Calculated properties

crystal & case & functional & remark & result \\
\hline
α-cristobalite SiO2(101) with 4.9 single silanols per nm² & band of the O-H stretch of weakly hydrogen-bonded OH bonded to Si (the higher in wavenumber of 2 such; 2 modes per cell) at the reacting site before the step O-H* + HfCp(NMe2)3 → O-Hf(NMe2)3* + CpH, 1.6 nm² cell & rev-vdW-DF2 & not checked against measurements & IR band intensity per simulation cell (electric field along the surface normal) 6.0 km/mol \\
amorphous oxide with a metal composition of In:Ga:Zn = 3:2:1 & Zn atom (bonded to 5 O; 3.16 Å from the defect) at interstitial H (charge +1; as a hydroxyl; nearest metals Ga at 2.5 Å, In at 2.6 Å, In at 2.7 Å, In at 2.8 Å and In at 2.8 Å) & DFT (r2SCAN) & such values missed their lab check; a learned potential made the glass; the sign means little, as η is near 1 & ⁶⁷Zn quadrupole coupling C_Q (eQV_zz/h) -14.2 MHz; electric field gradient asymmetry parameter 0.95 \\
amorphous In-Zn oxide (In:Zn = 2:1) & O atom (neighbours Zn at 2.07 Å (which has 4 O), In at 2.10 Å (3 O), In at 2.13 Å (5 O), In at 2.27 Å (6 O); 4.04 Å from the defect) at an O vacancy holding one H (charge 0; as H on metal; the missing O was bonded to 3 In; nearest metals In at 2.1 Å, In at 2.2 Å, In at 2.8 Å, In at 2.9 Å and In at 3.5 Å) & DFT (r2SCAN) & not checked against measurements; a learned potential made the glass; the structure isn't a minimum in HSE06; this form is never the stable one in HSE06 & isotropic hyperfine interaction constant of the ¹⁷O nucleus -61.0 MHz; principal value of A(¹⁷O) with the smallest magnitude -42.0 MHz; intermediate-magnitude principal value of the ¹⁷O hyperfine tensor -42.0 MHz; ¹⁷O hyperfine principal value (largest in magnitude) -97.0 MHz \\
gaseous CaMe & name: methylcalcium & binary-encounter-Bethe (BEB) theory on G0W0 levels//ωB97X-D3(BJ) & not checked against measurements & electron impact energy at maximum σ_ion 44 eV \\